Crystal; Space group; Theory; Result
Pd8Zn2Al; C2/m; r2SCAN; "ε2 at 3 eV excluding the intraband (Drude) term 11; ε2 at 5 eV excluding the intraband (Drude) term 5.4"
TaNb2Tc3 intermetallic; No. 123; r2SCAN; "ε2 at 0.5 eV excluding the intraband (Drude) term 19; ε2 at 0.75 eV excluding the intraband (Drude) term 15; ε2 at 1 eV excluding the intraband (Drude) term 12; ε2 at 1.25 eV excluding the intraband (Drude) term 14; ε2 at 1.5 eV excluding the intraband (Drude) term 24; ε2 at 2 eV excluding the intraband (Drude) term 51"
Ca3Ag9In2; Immm; r2SCAN; "ε2 at 3 eV excluding the intraband (Drude) term 3.8; ε2 at 5 eV excluding the intraband (Drude) term 4.3"
Y3MgAu3In2 intermetallic; No. 38; r2SCAN; "ε2 at 0.5 eV excluding the intraband (Drude) term 26; ε2 at 0.75 eV excluding the intraband (Drude) term 25; ε2 at 1 eV excluding the intraband (Drude) term 28; ε2 at 1.25 eV excluding the intraband (Drude) term 35; ε2 at 1.5 eV excluding the intraband (Drude) term 28; ε2 at 2 eV excluding the intraband (Drude) term 20"
CuAgZn intermetallic; No. 129; r2SCAN; "ε2 at 3 eV excluding the intraband (Drude) term 5.1; ε2 at 5 eV excluding the intraband (Drude) term 4.6"
CaAuIn4 intermetallic; No. 63; r2SCAN; "ε2 at 0.5 eV excluding the intraband (Drude) term 103; ε2 at 0.75 eV excluding the intraband (Drude) term 67; ε2 at 1 eV excluding the intraband (Drude) term 51; ε2 at 1.25 eV excluding the intraband (Drude) term 47; ε2 at 1.5 eV excluding the intraband (Drude) term 39; ε2 at 2 eV excluding the intraband (Drude) term 25"
CrIr2Zn2 intermetallic; No. 139; r2SCAN; "ε2 at 3 eV excluding the intraband (Drude) term 26; ε2 at 5 eV excluding the intraband (Drude) term 8.9"
Sr3Ge2Si2; Immm; r2SCAN; "ε2 at 3 eV excluding the intraband (Drude) term 18; ε2 at 5 eV excluding the intraband (Drude) term 7.0"
La2Ga3Si2 (lanthanum gallium silicide); No. 12; r2SCAN; "ε2 at 3 eV excluding the intraband (Drude) term 16; ε2 at 5 eV excluding the intraband (Drude) term 8.3"
La3Te2S; P-3m1; r2SCAN+rVV10; "ε2 at 0.5 eV excluding the intraband (Drude) term 55; ε2 at 0.75 eV excluding the intraband (Drude) term 20; ε2 at 1 eV excluding the intraband (Drude) term 7.5; ε2 at 1.25 eV excluding the intraband (Drude) term 4.6; ε2 at 1.5 eV excluding the intraband (Drude) term 3.7; ε2 at 2 eV excluding the intraband (Drude) term 3.2"
TaNiTe5; Cmcm; r2SCAN+rVV10; "ε2 at 3 eV excluding the intraband (Drude) term 12; ε2 at 5 eV excluding the intraband (Drude) term 8.4"
Ni2Al5 intermetallic; No. 15; r2SCAN; "ε2 at 0.5 eV excluding the intraband (Drude) term 65; ε2 at 0.75 eV excluding the intraband (Drude) term 47; ε2 at 1 eV excluding the intraband (Drude) term 40; ε2 at 1.25 eV excluding the intraband (Drude) term 38; ε2 at 1.5 eV excluding the intraband (Drude) term 34; ε2 at 2 eV excluding the intraband (Drude) term 35"
CaCr4O8 (calcium chromium oxide); No. 166; r2SCAN+U; "ε2 at 0.5 eV excluding the intraband (Drude) term 9.0; ε2 at 0.75 eV excluding the intraband (Drude) term 3.2; ε2 at 1 eV excluding the intraband (Drude) term 1.8; ε2 at 1.25 eV excluding the intraband (Drude) term 1.2; ε2 at 1.5 eV excluding the intraband (Drude) term 1.1; ε2 at 2 eV excluding the intraband (Drude) term 1.1"
Ba2CuIO6; I4/mmm; r2SCAN; "ε2 at 0.5 eV excluding the intraband (Drude) term 7.1; ε2 at 0.75 eV excluding the intraband (Drude) term 4.5; ε2 at 1 eV excluding the intraband (Drude) term 3.6; ε2 at 1.25 eV excluding the intraband (Drude) term 3.6; ε2 at 1.5 eV excluding the intraband (Drude) term 4.4; ε2 at 2 eV excluding the intraband (Drude) term 4.5"
La3Rh2Pt7 intermetallic; No. 166; r2SCAN; "ε2 at 0.5 eV excluding the intraband (Drude) term 86; ε2 at 0.75 eV excluding the intraband (Drude) term 42; ε2 at 1 eV excluding the intraband (Drude) term 35; ε2 at 1.25 eV excluding the intraband (Drude) term 38; ε2 at 1.5 eV excluding the intraband (Drude) term 44; ε2 at 2 eV excluding the intraband (Drude) term 26"
La6RhIrIn2; R-3; r2SCAN; "ε2 at 0.5 eV excluding the intraband (Drude) term 59; ε2 at 0.75 eV excluding the intraband (Drude) term 43; ε2 at 1 eV excluding the intraband (Drude) term 27; ε2 at 1.25 eV excluding the intraband (Drude) term 27; ε2 at 1.5 eV excluding the intraband (Drude) term 24; ε2 at 2 eV excluding the intraband (Drude) term 20"
Cu6Ga6Sn intermetallic; No. 71; r2SCAN; "ε2 at 0.5 eV excluding the intraband (Drude) term 107; ε2 at 0.75 eV excluding the intraband (Drude) term 73; ε2 at 1 eV excluding the intraband (Drude) term 65; ε2 at 1.25 eV excluding the intraband (Drude) term 68; ε2 at 1.5 eV excluding the intraband (Drude) term 44; ε2 at 2 eV excluding the intraband (Drude) term 30"
Y4ScAl2 intermetallic; No. 166; r2SCAN; "ε2 at 0.5 eV excluding the intraband (Drude) term 51; ε2 at 0.75 eV excluding the intraband (Drude) term 30; ε2 at 1 eV excluding the intraband (Drude) term 26; ε2 at 1.25 eV excluding the intraband (Drude) term 26; ε2 at 1.5 eV excluding the intraband (Drude) term 24; ε2 at 2 eV excluding the intraband (Drude) term 15"
Ta3PdN; Cmcm; r2SCAN; "ε2 at 0.5 eV excluding the intraband (Drude) term 70; ε2 at 0.75 eV excluding the intraband (Drude) term 61; ε2 at 1 eV excluding the intraband (Drude) term 43; ε2 at 1.25 eV excluding the intraband (Drude) term 31; ε2 at 1.5 eV excluding the intraband (Drude) term 30; ε2 at 2 eV excluding the intraband (Drude) term 24"
BaNi2P2 (barium nickel phosphide); No. 70; r2SCAN; "ε2 at 0.5 eV excluding the intraband (Drude) term 86; ε2 at 0.75 eV excluding the intraband (Drude) term 49; ε2 at 1 eV excluding the intraband (Drude) term 29; ε2 at 1.25 eV excluding the intraband (Drude) term 17; ε2 at 1.5 eV excluding the intraband (Drude) term 13; ε2 at 2 eV excluding the intraband (Drude) term 5.3"
ZrNb2Ir intermetallic; No. 216; r2SCAN; "ε2 at 0.5 eV excluding the intraband (Drude) term 78; ε2 at 0.75 eV excluding the intraband (Drude) term 71; ε2 at 1 eV excluding the intraband (Drude) term 64; ε2 at 1.25 eV excluding the intraband (Drude) term 71; ε2 at 1.5 eV excluding the intraband (Drude) term 42; ε2 at 2 eV excluding the intraband (Drude) term 32"
Sc5IrAu2 intermetallic; No. 55; r2SCAN; "ε2 at 0.5 eV excluding the intraband (Drude) term 49; ε2 at 0.75 eV excluding the intraband (Drude) term 38; ε2 at 1 eV excluding the intraband (Drude) term 29; ε2 at 1.25 eV excluding the intraband (Drude) term 26; ε2 at 1.5 eV excluding the intraband (Drude) term 23; ε2 at 2 eV excluding the intraband (Drude) term 17"
Ba3Au2 intermetallic; No. 164; r2SCAN; "ε2 at 3 eV excluding the intraband (Drude) term 3.2; ε2 at 5 eV excluding the intraband (Drude) term 5.4"
TiZnInGa; Pmmm; r2SCAN; "ε2 at 0.5 eV excluding the intraband (Drude) term 13; ε2 at 0.75 eV excluding the intraband (Drude) term 13; ε2 at 1 eV excluding the intraband (Drude) term 14; ε2 at 1.25 eV excluding the intraband (Drude) term 15; ε2 at 1.5 eV excluding the intraband (Drude) term 19; ε2 at 2 eV excluding the intraband (Drude) term 27"
Pd6AuBi2 intermetallic; No. 12; r2SCAN; "ε2 at 0.5 eV excluding the intraband (Drude) term 93; ε2 at 0.75 eV excluding the intraband (Drude) term 50; ε2 at 1 eV excluding the intraband (Drude) term 36; ε2 at 1.25 eV excluding the intraband (Drude) term 30; ε2 at 1.5 eV excluding the intraband (Drude) term 25; ε2 at 2 eV excluding the intraband (Drude) term 18"
BaCu2Ga2Al intermetallic; No. 63; r2SCAN; "ε2 at 3 eV excluding the intraband (Drude) term 15; ε2 at 5 eV excluding the intraband (Drude) term 6.5"
MnPd4Au3 intermetallic; No. 139; r2SCAN; "ε2 at 3 eV excluding the intraband (Drude) term 12; ε2 at 5 eV excluding the intraband (Drude) term 4.9"
CaAgSn2; P4/mmm; r2SCAN; "ε2 at 3 eV excluding the intraband (Drude) term 7.4; ε2 at 5 eV excluding the intraband (Drude) term 4.7"
Sr4NiSb3O12; No. 229; r2SCAN+U; "ε2 at 0.5 eV excluding the intraband (Drude) term 1.1; ε2 at 0.75 eV excluding the intraband (Drude) term 0.75; ε2 at 1 eV excluding the intraband (Drude) term 0.38; ε2 at 1.25 eV excluding the intraband (Drude) term 0.31; ε2 at 1.5 eV excluding the intraband (Drude) term 0.86; ε2 at 2 eV excluding the intraband (Drude) term 1.3"
Sc4Ni2PdCu intermetallic; No. 166; r2SCAN; "ε2 at 0.5 eV excluding the intraband (Drude) term 64; ε2 at 0.75 eV excluding the intraband (Drude) term 19; ε2 at 1 eV excluding the intraband (Drude) term 10; ε2 at 1.25 eV excluding the intraband (Drude) term 8.7; ε2 at 1.5 eV excluding the intraband (Drude) term 7.7; ε2 at 2 eV excluding the intraband (Drude) term 7.2"
SrNi2Sn2 intermetallic; No. 129; r2SCAN; "ε2 at 0.5 eV excluding the intraband (Drude) term 78; ε2 at 0.75 eV excluding the intraband (Drude) term 51; ε2 at 1 eV excluding the intraband (Drude) term 28; ε2 at 1.25 eV excluding the intraband (Drude) term 19; ε2 at 1.5 eV excluding the intraband (Drude) term 16; ε2 at 2 eV excluding the intraband (Drude) term 9.1"
AgRh5S8 (silver rhodium sulfide); No. 216; r2SCAN; "ε2 at 0.5 eV excluding the intraband (Drude) term 20; ε2 at 0.75 eV excluding the intraband (Drude) term 34; ε2 at 1 eV excluding the intraband (Drude) term 17; ε2 at 1.25 eV excluding the intraband (Drude) term 9.4; ε2 at 1.5 eV excluding the intraband (Drude) term 9.0; ε2 at 2 eV excluding the intraband (Drude) term 14"